{"formula": "LiYCd₂Te₄", "sg": "No. 156", "xc": "DD-r²SCANH with spin-orbit coupling", "computed energy band gap [eV]": 1.31}
{"formula": "La₃AgIn₂Te₈", "sg": "No. 122", "xc": "r2SCAN", "magnetization M [Bohr magnetons per atom]": 0.00}
{"formula": "ordered MoTe₁.₅Se₀.₅", "sg": "No. 194", "case": "temperature: 300", "xc": "Boltzmann equation in PET-MAD, on a structure that the potential relaxed and DFT didn't", "mean phonon thermal conductivity κph at 300 K from the Peierls-Boltzmann equation with a learned interatomic potential [W/m·K]": 18.90, "directionally averaged lattice thermal conductivity κL of the isotopically pure crystal at 300 K from the phonon BTE with an ML potential [W/m·K]": 19.64, "mode-averaged relative phonon linewidth ⟨Γ/ω⟩ (MLFF + BTE, 300 K) [%]": 0.51, "κC/(κP + κC) at 300 K (phonon BTE, ML potential) [%]": 0.91, "fraction of the scattering of heat-carrying phonons arising from four-phonon (4ph) processes at 300 K in a Boltzmann transport calculation with a machine learning interatomic potential (MLIP) [%]": 3.6, "MFP below which phonons contribute 50% of κ_lat at 300 K (ML potential, BTE) [nm]": 202.3}
{"formula": "BaSrTiSnO₆", "sg": "No. 216", "xc": "PBE0", "electronic part of the relative permittivity (εel)": 4.34, "min. optical phonon freq. (Γ point) [cm-1]": -26, "highest zone-centre phonon wavenumber with the longitudinal-optical (LO) correction [cm-1]": 812}
{"formula": "MgZrTi₂N₄", "sg": "No. 123", "xc": "r²SCAN, for the best-conducting or the mean polarisation", "energy ħω_pl of the lowest plasma resonance (highest-conductivity or mean polarisation) [eV]": 1.85}
{"formula": "TlV₃O₈", "sg": "No. 11", "xc": "r²SCAN+U", "heat of formation [eV per atom]": -2.18}
{"formula": "Zr₃GeO₈", "sg": "No. 121", "xc": "r²SCAN, for one domain at 0 K", "unsigned longitudinal piezoelectric modulus d in the c direction [pC/N]": 0.0}
{"formula": "indium monoselenide", "sg": "No. 160", "xc": "full matrix elements in PBEsol, on HSE06's bands", "remark": "not converged", "μn computed using full matrix elements [cm² V⁻¹ s⁻¹]": 1600}
{"formula": "γ-BiB3O6", "sg": "P21/c", "xc": "MPB, on r²SCAN with the gap of HSE06", "shortest anomalous-dispersion wavelength λ_min of a waveguide [nm]": 582}
{"formula": "Rb₄Pt", "sg": "No. 63", "xc": "r²SCAN+rVV10", "ħω_p,a [eV]": 2.91, "b-axis plasma frequency [eV]": 1.67, "ħω_p,c [eV]": 3.22, "ħω_p (largest principal component) [eV]": 3.22}
{"formula": "ScHfIr₄BeAl", "sg": "No. 123", "xc": "PBEsol", "crystal density [g/cc]": 14.71, "E_hull (compound itself excluded from the hull) [meV/atom]": 129, "DOS at the Fermi level [per eV per atom]": 0.06}
{"formula": "Tc₈RhGe", "sg": "No. 38", "xc": "r2SCAN", "crystal density [g/cc]": 11.26, "E_hull (compound itself excluded from the hull) [meV/atom]": 21, "crystal binding energy relative to isolated atoms [eV per atom]": 6.03, "DOS at the Fermi level [per eV per atom]": 0.70}
{"formula": "Sc₂AlSi₂", "sg": "No. 127", "xc": "r2SCAN", "heat of formation [eV per atom]": -0.74}
{"formula": "Sb₂SiO₅", "sg": "No. 15", "xc": "r²SCAN+rVV10", "computed smallest valence-to-conduction band separation at the same k-point [eV]": 3.83}
{"formula": "CsNaY3(O2)F9", "sg": "Ama2", "xc": "r²SCAN+rVV10", "crystal density [g/cc]": 4.18, "crystal binding energy relative to isolated atoms [eV per atom]": 5.56}
{"formula": "VO2F", "sg": "Cmcm", "case": "temperature: 300", "xc": "Boltzmann equation in PET-MAD, on a structure that the potential relaxed and DFT didn't", "MFP below which phonons contribute 50% of κ_lat at 300 K (ML potential, BTE) [nm]": 2.9}
{"formula": "HgAsP", "sg": "No. 160", "case": "(011̄5) slab", "xc": "r²SCAN+rVV10", "remark": "may be polar", "surface energy σ [J/m²]": 0.52}
{"formula": "Mg8Ru5Os3B32", "sg": "Pmm2", "xc": "r²SCAN+rVV10", "heat of formation [eV per atom]": -0.22}
{"formula": "Sc₅Zr₂TiN₈", "sg": "No. 139", "case": "spin-orbit: if heavy", "xc": "isotropic Eliashberg theory in r²SCAN", "r2SCAN-based isotropic Migdal–Eliashberg critical temperature corrected for spin-orbit interaction where applicable [K]": 0.4}
{"formula": "ordered Ge₀.₇₅Si₀.₂₅O₂", "sg": "No. 65", "case": "temperature: 300", "xc": "r2SCAN", "lattice thermal conductivity along [001] at 300 K obtained by solving the BTE with r2SCAN force constants [W/m·K]": 47.58}
{"formula": "BaMgZnS₃", "sg": "No. 31", "xc": "r2SCAN", "magnetization M [Bohr magnetons per atom]": 0.00}
{"formula": "Zr₃C₂Cl₂", "sg": "No. 164", "xc": "r2SCAN", "polarization contrast in reflectance at 555 nm [points]": 5}
{"formula": "V₂WO₈", "sg": "No. 8", "xc": "HSE06", "computed smallest valence-to-conduction band separation at the same k-point [eV]": 2.94}
{"formula": "cadmium peroxide", "sg": "No. 58", "xc": "r2SCAN", "magnetization M [Bohr magnetons per atom]": 0.00}